DFT results

1. zinc-blende gallium(III) antimonide, Ir_Ga, 1 out of 16: GGA-PBEsol (remark: doubtful) substitutional energy 1.74 eV
2. SrAuP (P63/mmc), (11-20) surface, 8.6 Å film: sX-LDA computed energy band gap 0.68 eV
3. La2PtPd2(100) surface (Immm, no. 71), film 12.4 angstroms in thickness: r²SCAN (remark: doubtful) electronic DOS in a window of about ±0.2 eV centered on the Fermi energy 0.535 states/eV per atom
4. ScHfPt6 (P4/mmm, no. 123), neutral v_Sc, 32-atom supercell, referenced to the pure elements: r²SCAN (remark: doubtful: it includes the strain energy of another functional's geometry) energy of formation 5.05 eV